Calculated properties

amorphous 3:1:2 indium-gallium-zinc oxide, O atom (neighbours Ga at 1.83 Å (which has 4 O), Zn at 2.06 Å (4 O), In at 2.07 Å (5 O); 3.84 Å from the defect) at an O vacancy holding one H (charge -1; as H on metal; the missing O was bonded to 3 In; nearest metals In at 1.9 Å, In at 2.2 Å, In at 2.2 Å, Zn at 3.5 Å and Zn at 3.5 Å) by LAK on r2SCAN geometries (remark: such values missed their lab check; a learned potential made the glass; it may ionize in a larger cell; metals trap two of the electrons, and in HSE06 such forms are almost never as stable as charge +1; includes a lasting rearrangement of the glass) → quadrupole coupling C_Q of ¹⁷O 3.82 MHz, field-gradient asymmetry η 0.52
a-GaZnO (Ga:Zn = 1:5), O atom (bonded to 1 Ga and 3 Zn; 3.17 Å from the defect) at an O vacancy holding one H (charge +1; as H on metal; the missing O was bonded to 1 Ga and 3 Zn; nearest metals Ga at 1.7 Å, Zn at 2.0 Å, Zn at 2.3 Å, Zn at 2.4 Å and Zn at 3.4 Å) by HSE06 on r2SCAN geometries (remark: such values missed their lab check; a learned potential made the glass) → quadrupole coupling C_Q of ¹⁷O 3.11 MHz
amorphous In-Ga-Zn oxide (In:Ga:Zn = 2:1:2), O atom (neighbours Ga at 1.87 Å (which has 5 O), Zn at 1.88 Å (4 O), Zn at 1.90 Å (5 O); 3.7 Å from the defect) at an O vacancy holding one H (charge +1; as H on metal; the missing O was bonded to 1 In and 3 Zn; nearest metals Zn at 1.9 Å, Zn at 2.3 Å, Zn at 2.5 Å, In at 2.8 Å and Zn at 3.8 Å) by r2SCAN (remark: such values missed their lab check; a learned potential made the glass) → quadrupole coupling C_Q of ¹⁷O 4.35 MHz, field-gradient asymmetry η 0.35
a-GaZnO (Ga:Zn = 2:1), O atom (bonded to 2 Ga and 1 Zn; 3.20 Å from the defect) at interstitial H (charge +1; as a hydroxyl; nearest metals Zn at 2.4 Å, Ga at 2.5 Å, Ga at 2.8 Å, Ga at 2.8 Å and Ga at 2.9 Å) by r2SCAN (remark: such values missed their lab check; a learned potential made the glass; includes a lasting rearrangement of the glass) → quadrupole coupling C_Q of ¹⁷O 5.49 MHz, field-gradient asymmetry η 0.48